When a Zn atom (bonded to 4 O at 1.92 to 2.11 Å) in amorphous In-Zn mixed oxide with a molar In-to-Zn ratio of 1:2 (defect-free quenched configuration #5) is calculated with HSE06 on r2SCAN geometries (remark: such values missed their lab check; a learned potential made the glass), the electric quadrupole interaction constant C_Q(⁶⁷Zn) is 25.1 MHz. We ran LAK on r2SCAN geometries on a Zn atom (bonded to 3 O and 1 H; to 4 O without the defect; 1.84 Å from the defect) at an O vacancy with one H 2.4 Å away (charge -1; as H on metal; the missing O was bonded to 4 Zn; the metals nearest to the vacant site are Zn at 1.6 Å, Zn at 1.6 Å, Zn at 1.8 Å, Zn at 2.3 Å and Zn at 3.2 Å) in amorphous Ga-Zn mixed oxide with a molar Ga-to-Zn ratio of 1:5 (remark: such values missed their lab check; a learned potential made the glass; the structure isn't a minimum in HSE06; it may ionize in a larger cell; metals trap two of the electrons, and in HSE06 such forms are almost never as stable as charge +1) and found that its electric quadrupole interaction constant C_Q(⁶⁷Zn) is -16.8 MHz. When a Zn atom (bonded to 4 O; to 5 O without the defect; 3.57 Å from the defect) at interstitial H (charge -1; as H on metal; nearest metals Zn at 1.7 Å, Zn at 1.8 Å, Zn at 2.2 Å, Zn at 2.7 Å and Zn at 2.7 Å) in amorphous In-Zn mixed oxide with a molar In-to-Zn ratio of 1:5 is calculated with r2SCAN (remark: such values missed their lab check; a learned potential made the glass; usually not the lowest form at this charge), the electric quadrupole interaction constant C_Q(⁶⁷Zn) is -15.1 MHz and the EFG asymmetry parameter η is 0.50.